compound; system; theory; remark; result
amorphous SiO2 with 4.1 OH per nm²; "Mo(CO)6 adsorbed on a full inhibitor layer of HCOOH (bound by HCOOH + OH* → CHO2* + H2O; 4.1 per nm²), 1.45 nm² cell"; transition-state theory on rev-vdW-DF2//r2SCAN+rVV10; "not checked against measurements; one patch of a glass that a learned potential made; the slab has a lower form; with estimated vibrations"; log10 of the rate coefficient for molecular desorption in s⁻¹ at 150 °C 12.6
clean (0001) surface of ruthenium; "reaction [C2H3O2]* + HfCl4 → Cl* + [C2H3O2]HfCl3* at a full inhibitor layer of acetic acid (bound by AcOH → C2H3O2* + ½ H2; 7.6 per nm²), 1.57 nm² periodic slab model"; r2SCAN+rVV10; -; "transition-state Bader charge of the reacting Ru atom 0.08 e; transition-state Bader charge of the reacting O atom -1.24 e; transition-state Bader charge of the reacting Hf atom 2.48 e; transition-state Bader charge of the reacting Cl atom -0.58 e"